We ran PBEsol+DMFT on Al2Co3 (P4/mmm) and found that its calculated bandgap is 0.00 eV.
When hexagonal NiSrO3 (at 6 GPa) is calculated with TASK, the calculated direct band gap is 1.891 eV.
When SmIr3B (Pm-3m) (+1.5% biaxial strain in the (001) plane) is calculated with WC, the net spin moment is 1.01 μ_B/atom.
When Cu3NiTi8 (P4/mmm) is calculated with r2SCAN+rVV10, the mean atomic volume is 14.9 A^3/atom.
When Ti3Si4C7 (R3m) (at 1.5 GPa) is calculated with DFT-PBEsol, the mean atomic volume is 11.3 A^3/atom.
We ran rVV10 on SiBi4Se7 (P-3m1) (-4.5% biaxial strain in the (0001) plane) and found that its elastic strain energy is 32.05 meV per atom and its direction-averaged in-plane stress σ_ip (positive for tension) is -4.180 GPa.
When NbPt2SSe5 (P3m1) (at 3 GPa) is calculated with PBEsol+DMFT, the largest lasting magnetic moment of any d shell in the paramagnetic regime is 0.240 μB, the maximum short-time (τ = 0) d-shell moment is 1.721 μB and the m*/m_band is 1.149.
We ran LDA (VWN) on AlCo4Ni3 (P4/mmm) and found that its net spin moment is 0.93 μ_B/atom.
When AlAgY (Pnma) is calculated with DFT-r2SCAN, the polycrystalline transverse sound velocity is 2.830 km s⁻¹ and the Debye temperature from elastic constants is 337.2 K.
When PdPt5Ge3 (Amm2) is calculated with DFT-r2SCAN, the density of states within about 0.2 eV of the Fermi energy is 0.246 states/eV per atom.
We ran WC on PbAu4Ca5 (P4/mmm) (remark: doubtful: it includes the strain energy of another functional's geometry) and found that its E_form is -0.71 eV/atom.
When HfSiO4 (Cmmm) (-1.2% (010) biaxial strain) is calculated with mBJ, the electron band mass is 0.65 m_e.